Computed values

Formula	Symmetry	System	Theory	Result
Ti2ScMgCN3	R3m	-	r2SCAN meta-GGA	density 4.42 g/cc; energy relative to competing phases 111 meV per atom; cohesive energy 6.10 eV/atom; D(EF) 0.11 per eV per atom
CuAg2SbS4	I-42m	H_i	r2SCAN, against HSE06's band edges	donor CTL below the CB minimum 0.25 eV; min(ET − EV, EC − ET) for the deepest defect level 0.25 eV; acceptor charge transition level referenced to the VBM 0.44 eV; formation energy of H_i⁺ at the VBM 0.59 eV
Zr3Zn2Si3 (zirconium zinc silicide)	Pmma	(0 0 1) face	r2SCAN meta-GGA	surface energy per unit area 0.99 J/m2
Cs2TaNbN4 (cesium tantalum niobium nitride)	I-4	(1 0 0) face	r2SCAN meta-GGA	surface energy per unit area 1.40 J/m2